First-principles data

When CrNiRh2 (P4/mmm) is calculated with DFT (r2SCAN), the G is 124 GPa and the modulus of elasticity is 310 GPa.
When monoclinic CuMnO2 is calculated with r2SCAN+rVV10, the G is 45 GPa and the modulus of elasticity is 122 GPa.
We ran r2SCAN+rVV10 on LaAg8Te6 (R-3) and found that its G is 13 GPa and its modulus of elasticity is 34 GPa.
We ran DFT (r2SCAN) on ordered Zr0.75Ti0.25Fe2 (R3m) and found that its G is 85 GPa and its modulus of elasticity is 212 GPa.
When Y5Te7 (C2/m) is calculated with DFT (r2SCAN), the G is 26 GPa and the modulus of elasticity is 67 GPa.
When Rb2Ba6Sb5HO (I4/mcm) is calculated with DFT (r2SCAN), the G is 16 GPa and the modulus of elasticity is 40 GPa.
When Ba3Lu2O7 (I4/mmm) is calculated with DFT (r2SCAN), the G is 56 GPa and the modulus of elasticity is 142 GPa.
We ran DFT (r2SCAN) on LiSr2Ge2 (C2/m) and found that its G is 25 GPa and its modulus of elasticity is 61 GPa.
We ran r2SCAN+U on MgMn3O4 (Pm-3m) and found that its G is 79 GPa and its modulus of elasticity is 205 GPa.
We ran r2SCAN+rVV10 on CaMnC (P4/nmm) and found that its G is 45 GPa and its modulus of elasticity is 111 GPa.
When Hg2Ge2As3P (C2) is calculated with r2SCAN+rVV10, the G is 33 GPa and the modulus of elasticity is 84 GPa.
We ran DFT (r2SCAN) on Gd2SnSe5 (Pbam) and found that its G is 37 GPa and its modulus of elasticity is 94 GPa.
When Li4OCl2 (I4/mmm) is calculated with DFT (r2SCAN), the G is 29 GPa and the modulus of elasticity is 72 GPa.
When Zr2Ir (I4/mcm) is calculated with DFT (r2SCAN), the G is 35 GPa and the modulus of elasticity is 96 GPa.
When LiInS2 (Pna21) is calculated with r2SCAN+rVV10, the G is 17 GPa and the modulus of elasticity is 46 GPa.
When CoSc7Cl12 (R-3) is calculated with r2SCAN+rVV10, the G is 22 GPa and the modulus of elasticity is 53 GPa.
We ran DFT (r2SCAN) on KP3O8 (P-3) and found that its G is 43 GPa and its modulus of elasticity is 98 GPa.
When Sr2PdSn6 (Cmce) is calculated with DFT-PBEsol, the G is 27 GPa and the modulus of elasticity is 69 GPa.
We ran r2SCAN+rVV10 on CaMg3Si4O12 (C2) and found that its G is 68 GPa and its modulus of elasticity is 168 GPa.
When ordered CdTe0.2S0.8 (I-4m2) is calculated with DFT (r2SCAN), the G is 16 GPa and the modulus of elasticity is 44 GPa.
When K2UOS3 (Immm) is calculated with DFT (r2SCAN), the G is 18 GPa and the modulus of elasticity is 47 GPa.
We ran DFT (r2SCAN) on Hf2TcSi2 (P4/mbm) and found that its G is 110 GPa and its modulus of elasticity is 274 GPa.
When orthorhombic Ag2CrO4 is calculated with DFT (r2SCAN), the G is 11 GPa and the modulus of elasticity is 31 GPa.
When Ba3Bi4O12 (Im-3m) is calculated with DFT (r2SCAN), the G is 74 GPa and the modulus of elasticity is 185 GPa.